1. Hg$_{5}$NaS$_{6}$ [P1], distant dopant pair: r2SCAN+rVV10 (remark: doubtful: the cell, or its vacuum, may be too small for this result) E$_{int}$ of the pair (< 0 for attraction) -0.258 eV
2. Nb$_{16}$Y$_{2}$C$_{9}$ [R3m], distant dopant pair: PET-OMat-S (machine-learned potential) E$_{int}$ of the pair (< 0 for attraction) -0.173 eV
3. Re$_{3}$Cl$_{8}$F [C2/m], middle pair: SevenNet-0 (machine-learned potential) (remark: doubtful: it includes the strain energy of another functional's geometry) E$_{int}$ of the pair (< 0 for attraction) 0.193 eV
4. CdAl$_{5}$Co$_{6}$Si$_{3}$ [C2/m], near configuration: OFR2 (remark: doubtful: it includes the strain energy of another functional's geometry) E$_{int}$ of the pair (< 0 for attraction) -0.224 eV